DFT results

In2Ba4Te2Se5(211) slab (space group #127) / r²SCAN+rVV10 / surface energy: 0.60 J/m²
Hf2Se(0001) slab (space group #194) / r2SCAN / surface energy: 1.26 J/m²
AcCN2Cl(012) slab (space group #11) / r2SCAN / surface energy: 0.63 J/m²
Zr2Ni (space group I4/mmm), (103) surface / r2SCAN / surface energy: 1.54 J/m²
Pd7Mn3(100) slab (space group #12) / r2SCAN / surface energy: 1.70 J/m²
Zr6CN3(01-12) slab (space group #146) / r²SCAN+rVV10 / surface energy: 2.21 J/m²
Sc2SiO5(010) slab (space group #2) / r2SCAN / surface energy: 1.05 J/m²
L12 Rh3Ta(221) slab / r2SCAN / surface energy: 2.83 J/m²
SnIn4Se8(11-23) slab (space group #160) / r²SCAN+rVV10 / surface energy: 0.37 J/m²
Ho3S4(201) slab (space group #65) / r2SCAN / surface energy: 0.59 J/m²
PdHf3C(011) slab (space group #63) / r2SCAN / surface energy: 1.98 J/m²
AlWB MAB phase(010) slab / r2SCAN / surface energy: 2.13 J/m²